Simulation summary

DFT (r2SCAN) gives an O atom (bonded to 2 Ga and 1 Zn; 2.57 Å from the defect) at interstitial H (charge -1; as a hydroxyl; nearest metals Ga at 2.4 Å, Zn at 2.5 Å, Ga at 2.6 Å, Zn at 2.6 Å and Zn at 3.0 Å) in low-density amorphous InGaZnO4 (5.24 g/cm³) (remark: not checked against measurements; a learned potential made the glass; metals trap two of the electrons, and in HSE06 such forms are almost never as stable as charge +1; includes a lasting rearrangement of the glass; without the cell's charged background, about 0.2 eV higher per unit of positive charge; with the core hole its sign may differ) an initial-state O 1s binding-energy shift (relative to its element's mean in the defect-free film) of 0.28 eV and an initial-state O 1s binding-energy shift (relative to the same atom without the defect) of 0.25 eV. HSE06-D3(BJ)//r²SCAN+rVV10 gives ethanol adsorbed on amorphous SiO2 with 4.1 OH per nm² (1.45 nm² cell) (remark: not checked against measurements; one patch of a glass that a learned potential made; the slab has a lower form) a molecular adsorption energy (negative if bound) of -1.01 eV.